First-principles data

According to HSE06 on r2SCAN+rVV10 geometries, Sc-doped wurtzite GaN with Sc on 4.17% of cation sites (σ = 0, Ga46Sc2N48 SQS (one configuration), lowest path found for P reversal of 48 f.u., no constraint on the path) (remark: not checked against measurements) has a polarization switching barrier of 106.5 meV per formula unit.
According to GGA-PBEsol, polar orthorhombic (Pca21) HfO2 with Gd on 3.12% of the cation sites and Ta on 3.12% of the cation sites (stress-free, one quasi-random Hf30GdTaO64 cell, uniform polarization reversal with the polar and spacer layers swapping roles) (remark: not checked against measurements; another path to the same state is lower) has a polarization switching barrier of 82.6 meV per formula unit.
According to GGA-PBEsol, wurtzite Al0.67Sc0.33N with Ga on 16.7% of the cation sites ((0001) film at -1% biaxial strain, one quasi-random Al24Sc16Ga8N48 cell, lowest unconstrained path found for polarization reversal in 48 formula units) (remark: not checked against measurements) has a polarization switching barrier of 71.3 meV per formula unit.
According to r²SCAN, wurtzite GaN with Y on 8.33% of the cation sites (stress-free, one quasi-random Ga44Y4N48 cell, uniform polarization reversal through the layered hexagonal structure) (remark: not checked against measurements) has a polarization switching barrier of 422.2 meV per formula unit and a total energy change on polarization reversal with the dopant configuration frozen of 0.4 meV per formula unit.
At the DFT-LDA level, polar o-Hf0.5Zr0.5O2 with 3.12% of the cations replaced by Ca and 1.56% of the O sites left vacant as compensation ((001) film biaxially strained by -1%, one Zr16Hf15CaO63 SQS, P reversal in 32 f.u., lowest path found, path unconstrained) (remark: not checked against measurements) shows a polarization switching barrier of 33.7 meV per formula unit.
At the r2SCAN+rVV10 level, HfO2 (Pca2₁) doped with Si at 6.25% of the cation sublattice (mechanically free, single SQS configuration Hf30Si2O64, uniform polarization flip, spacer layers turn polar and polar layers turn into spacers) (remark: not checked against measurements) shows a polarization switching barrier of 38.2 meV per formula unit, a total energy change on polarization reversal with the dopant configuration frozen of -0.5 meV per formula unit and a spontaneous polarization P_s (half the switched charge along c) of 41.3 μC cm⁻².
At the HSE06 on r2SCAN+rVV10 geometries level, polar orthorhombic (Pca21) ZrO2 with Al on 6.25% of the cation sites and Ta on 6.25% of the cation sites (stress-free, one quasi-random Zr28Al2Ta2O64 cell, uniform polarization reversal with oxygen crossing the cation planes, through Pbcm) (remark: not checked against measurements) shows a polarization switching barrier of 160.4 meV per formula unit.
At the r²SCAN level, polar o-ZrO2 with 3.12% of the cations replaced by Ca and 1.56% of the O sites left vacant as compensation ((111) film biaxially strained by +1%, one Zr31CaO63 SQS, P reversal in 32 f.u., lowest path found, path unconstrained) (remark: not checked against measurements) shows a polarization switching barrier of 22.3 meV per formula unit.
According to HSE06 on r2SCAN+rVV10 geometries, polar o-Hf0.5Zr0.5O2 with 6.25% of the cations replaced by Gd and 1.56% of the O sites left vacant as compensation ((111) film, -3% biaxial strain, Hf15Zr15Gd2O63 SQS cell, homogeneous polarization switching via the tetragonal phase) (remark: not checked against measurements) has a polarization switching barrier of 33.4 meV per formula unit.
According to GGA-PBEsol, polar o-Hf0.5Zr0.5O2 with 6.25% of the cations replaced by La and 1.56% of the O sites left vacant as compensation ((111) film biaxially strained by 0%, one Hf15Zr15La2O63 SQS, P reversal in 32 f.u., lowest path found, path unconstrained) (remark: not checked against measurements) has a polarization switching barrier of 42.3 meV per formula unit.
At the DFT-LDA level, polar o-Hf0.5Zr0.5O2 with 6.25% of the cations replaced by Ga and 1.56% of the O sites left vacant as compensation (mechanically free, single SQS configuration Hf15Zr15Ga2O63, uniform polarization flip, spacer layers turn polar and polar layers turn into spacers) (remark: not checked against measurements) shows a polarization switching barrier of 43.1 meV per formula unit, a total energy change on polarization reversal with the dopant configuration frozen of 24.2 meV per formula unit and a spontaneous polarization P_s (half the switched charge along c) of 48.2 μC cm⁻².
At the HSE06 on r2SCAN+rVV10 geometries level, Y-doped wurtzite Al0.67Sc0.33N with Y on 8.33% of cation sites (σ = 0, Al28Sc16Y4N48 SQS (one configuration), lowest path found for P reversal of 48 f.u., no constraint on the path) (remark: not checked against measurements) shows a polarization switching barrier of 59.8 meV per formula unit.
At the r2SCAN+rVV10 level, polar orthorhombic (Pca21) HfO2 with Ba on 3.12% of the cation sites and compensating vacancies on 1.56% of the O sites ((111) film at 0% biaxial strain, one quasi-random Hf31BaO63 cell, lowest unconstrained path found for polarization reversal in 32 formula units) (remark: not checked against measurements) shows a polarization switching barrier of 51.7 meV per formula unit.
At the r2SCAN+rVV10 level, Hf0.25Zr0.75O2 (Pca2₁) doped with Ce at 3.12% of the cation sublattice (no applied stress, one quasirandom Zr24Hf7CeO64 supercell, single-domain homogeneous reversal, Pbcm-mediated, O crossing from one side of the cation planes to the other) (remark: not checked against measurements) shows a polarization switching barrier of 136.1 meV per formula unit, a total energy change on polarization reversal with the dopant configuration frozen of -0.2 meV per formula unit and a spontaneous polarization P_s (half the switched charge along c) of 67.3 μC cm⁻².
According to r²SCAN, wurtzite GaN with Sc on 16.7% of the cation sites, with the dopants filling adjacent basal planes in turn (stress-free, Ga40Sc8N48 cell, lowest unconstrained path found for polarization reversal in 48 formula units) (remark: not checked against measurements) has a polarization switching barrier of 92.6 meV per formula unit.
At the GGA-PBEsol level, HfO2 (Pca2₁) doped with Ti at 6.25% of the cation sublattice ((001) film biaxially strained by -3%, one Hf30Ti2O64 SQS, P reversal in 32 f.u., lowest path found, path unconstrained) (remark: not checked against measurements; the path passes a structure below both polar states) shows a polarization switching barrier of 25.2 meV per formula unit.
According to r²SCAN, Hf0.5Zr0.5O2 (Pca2₁) doped with Ce at 18.8% of the cation sublattice (mechanically free, single SQS configuration Hf13Zr13Ce6O64, uniform polarization flip, spacer layers turn polar and polar layers turn into spacers) (remark: not checked against measurements) has a polarization switching barrier of 27.3 meV per formula unit, a total energy change on polarization reversal with the dopant configuration frozen of 1.7 meV per formula unit and a spontaneous polarization P_s (half the switched charge along c) of 43.1 μC cm⁻².
At the r2SCAN+rVV10 level, Sc/Ta co-substituted Pca2₁ Hf0.5Zr0.5O2 (Sc on 3.12% of cation sites, Ta on 3.12% of cation sites) (unstressed, one Hf15Zr15ScTaO64 SQS, uniform polarization inversion, polar → tetragonal → reversed polar) (remark: not checked against measurements) shows a polarization switching barrier of 62.3 meV per formula unit, a total energy change on polarization reversal with the dopant configuration frozen of 0.4 meV per formula unit and a spontaneous polarization P_s (half the switched charge along c) of 53.8 μC cm⁻².
At the DFT-LDA level, polar o-Hf0.5Zr0.5O2 with 6.25% of the cations replaced by Mn and 3.12% of the O sites left vacant as compensation (σ = 0, Hf15Zr15Mn2O62 SQS (one configuration), lowest path found for P reversal of 32 f.u., no constraint on the path) (remark: not checked against measurements) shows a polarization switching barrier of 33.3 meV per formula unit.
According to GGA-PBEsol, B-doped wurtzite Al0.67Sc0.33N with B on 16.7% of cation sites (Al24Sc16B8N48 SQS (one configuration), (0001) film strained biaxially by -1%, homogeneous +P to -P or reverse switching through the layered hexagonal structure) (remark: not checked against measurements) has a polarization switching barrier of 233.6 meV per formula unit and a total energy change on polarization reversal with the dopant configuration frozen of 30.3 meV per formula unit.
According to GGA-PBEsol, Sc-doped wurtzite AlN with Sc on 12.5% of cation sites (σ = 0, Al42Sc6N48 SQS (one configuration), lowest path found for P reversal of 48 f.u., no constraint on the path) (remark: not checked against measurements) has a polarization switching barrier of 77.8 meV per formula unit.
According to HSE06 on r2SCAN+rVV10 geometries, La-doped wurtzite GaN with La on 8.33% of cation sites (Ga44La4N48 SQS (one configuration), (0001) film strained biaxially by -2%, homogeneous +P to -P or reverse switching through the layered hexagonal structure) (remark: not checked against measurements) has a polarization switching barrier of 533.6 meV per formula unit.
According to GGA-PBEsol, Sc-doped wurtzite GaN with Sc on 33.3% of cation sites (σ = 0, Ga32Sc16N48 SQS (one configuration), lowest path found for P reversal of 48 f.u., no constraint on the path) (remark: not checked against measurements) has a polarization switching barrier of 82.1 meV per formula unit.
According to GGA-PBEsol, polar orthorhombic (Pca21) HfO2 with Al on 12.5% of the cation sites and compensating vacancies on 3.12% of the O sites, with the dopants filling adjacent cation planes in turn, normal to the polar phase's b axis (stress-free, Hf28Al4O62 cell, uniform polarization reversal with the polar and spacer layers swapping roles) (remark: not checked against measurements; includes an atom's hop to another site; another path to the same state is lower) has a polarization switching barrier of 83.3 meV per formula unit.
At the r²SCAN level, wurtzite AlN with Ca on 8.33% of the cation sites and Ti on 8.33% of the cation sites (stress-free, one quasi-random Al40Ca4Ti4N48 cell, lowest unconstrained path found for polarization reversal in 48 formula units) (remark: not checked against measurements) shows a polarization switching barrier of 76.4 meV per formula unit.
At the r2SCAN+rVV10 level, polar orthorhombic (Pca21) Hf0.5Zr0.5O2 with Ga on 6.25% of the cation sites and compensating vacancies on 1.56% of the O sites ((001) film at +1% biaxial strain, one quasi-random Hf15Zr15Ga2O63 cell, lowest unconstrained path found for polarization reversal in 32 formula units) (remark: not checked against measurements; the path passes a structure below both polar states) shows a polarization switching barrier of 21.9 meV per formula unit.
At the GGA-PBEsol level, HfO2 in space group Pca2₁ (No. 29) (coherent (nucleation-free) switching with polar-spacer role reversal, (111) film, 0% biaxial strain) (remark: not checked against measurements; another path to the same state is lower) shows a polarization switching barrier of 87.2 meV per formula unit.
According to r2SCAN+rVV10, polar orthorhombic (Pca21) ZrO2 with Al on 6.25% of the cation sites and compensating vacancies on 1.56% of the O sites ((111) film at 0% biaxial strain, one quasi-random Zr30Al2O63 cell, lowest unconstrained path found for polarization reversal in 32 formula units) (remark: not checked against measurements) has a polarization switching barrier of 23.1 meV per formula unit.
According to GGA-PBEsol, wurtzite AlN with In on 33.3% of the cation sites ((0001) film at 0% biaxial strain, one quasi-random Al32In16N48 cell, lowest unconstrained path found for polarization reversal in 48 formula units) (remark: not checked against measurements) has a polarization switching barrier of 93.7 meV per formula unit.
According to DFT-LDA, polar o-ZrO2 with 3.12% of the cations replaced by Ba and 1.56% of the O sites left vacant as compensation ((111) film biaxially strained by +2%, one Zr31BaO63 SQS, P reversal in 32 f.u., lowest path found, path unconstrained) (remark: not checked against measurements) has a polarization switching barrier of 30.2 meV per formula unit.
According to r²SCAN, La-doped wurtzite Al0.75Sc0.25N with La on 8.33% of cation sites (σ = 0, Al32Sc12La4N48 SQS (one configuration), lowest path found for P reversal of 48 f.u., no constraint on the path) (remark: not checked against measurements) has a polarization switching barrier of 56.8 meV per formula unit.
According to GGA-PBEsol, B-doped wurtzite AlN with B on 8.33% of cation sites ((0001) film biaxially strained by 0%, one Al44B4N48 SQS, P reversal in 48 f.u., lowest path found, path unconstrained) (remark: not checked against measurements) has a polarization switching barrier of 84.1 meV per formula unit.